DFT results

formula	case	theory	remark	result
the aqueous cleavage of the Ge-Si bond of GeH2(SiH3)-SiH3 (a cluster model of SiGe) by HF2⁻	no further explicit waters, etchant at 1 mol/L, direct path with no adduct	r²SCAN-D4/SMD//B3LYP-D4	this method missed its lab check; the change with temperature is unreliable; with so few waters the barrier may be far off; ωB97M-V's barriers for Ge and SiGe are far above those from measured etch rates	log10 of the per-bond transition state theory rate in s⁻¹ at 80 °C in 1 M etchant -8.4
Si(CH₂Cl)(CH₃)₂-OSiH₃ (cluster model of a silylated oxide or low-k film) undergoing Si-O bond cleavage by F⁻ in water	3 further explicit waters, etchant at 1 mol/L, associative path	r²SCAN-D4/SMD//B3LYP-D4	this method missed its lab check; the change with temperature is unreliable	log10 of the per-bond transition state theory rate in s⁻¹ at 80 °C in 1 M etchant -0.7
acid hydrolysis of the In–Sb bond in the InSb cluster model In(OH)₂(H₂O)-SbH₂ by aqueous H₃O⁺	3 further explicit waters, etchant at 1 mol/L, hydrolysis	PBE0-D3(BJ)/SMD//B3LYP-D4	this method missed its lab check; the change with temperature is unreliable; the metal has fewer neighbors than in many solids, so may react far more easily than its film; the metal may hold too few waters; ωB97M-V's barriers on metals are below measured ones	log10 of the per-bond transition state theory rate in s⁻¹ at 160 °C in 1 M etchant -2.4
the aqueous cleavage of the Mo-O bond of MoO2(OH)-OMoO2OH (a cluster model of MoO3) by HF	no further explicit waters, etchant at 1 mol/L, a path on which the metal first binds the new group	ωB97M-V/C-PCM//B3LYP-D4	this method missed its lab check; the change with temperature is unreliable; the metal has fewer neighbors than in many solids, so may react far more easily than its film; the metal may hold too few waters; ωB97M-V's barriers on metals are below measured ones; forms with a further bridge, which can be much lower, were left out	log10 of the per-bond transition state theory rate in s⁻¹ at 80 °C in 1 M etchant 5.6
HF-assisted Si(NH₂)₂(OH)-NHSiH₃ + H2O reaction (aqueous Si–N cleavage, silicon nitride cluster model)	3 further explicit waters, etchant at 1 mol/L, associative path	ωB97M-V/C-PCM//B3LYP-D4	this method missed its lab check; the change with temperature is unreliable; probably overstates the barrier, as another protonated group would leave first; ωB97M-V's Si-N barriers are far below those from measured etch rates	log10 of the per-bond transition state theory rate in s⁻¹ at 80 °C in 1 M etchant 2.0
Ge–Ge bond cleavage in the SiGe cluster model Ge(SiH₃)₂(OH)-GeH₃ by HF₂⁻ in aqueous solution	3 further explicit waters, etchant at 1 mol/L, direct path with no adduct	ωB97M-V/SMD//B3LYP-D4	this method missed its lab check; the change with temperature is unreliable; ωB97M-V's barriers for Ge and SiGe are far above those from measured etch rates	log10 of the per-bond transition state theory rate in s⁻¹ at 80 °C in 1 M etchant -7.3
Si–F bond cleavage in Si(OH)₃-F by H2O in aqueous solution	4 further explicit waters, in pure water, associative path	ωB97M-V/C-PCM//B3LYP-D4	this method missed its lab check; the change with temperature is unreliable	log₁₀(k_TST/s⁻¹) per bond (pure H₂O, 80 °C) -1.3; log₁₀(k_TST/s⁻¹) per bond (pure H₂O, 160 °C) -0.7
aqueous cleavage of the Si-O bond of Si-OH at a corner of the cage Si4O6, whose other corners bear H (a cluster model of SiO2) by water (helped by H3PO4)	3 further explicit waters, etchant at 1 mol/L, associative path	ωB97M-V/C-PCM//B3LYP-D4	this method missed its lab check; the change with temperature is unreliable; a structure keeps a stray imaginary mode	log10 of the per-bond transition state theory rate in s⁻¹ at 80 °C in 1 M etchant 1.3; log10 of the per-bond transition state theory rate in s⁻¹ at 160 °C in 1 M etchant 1.4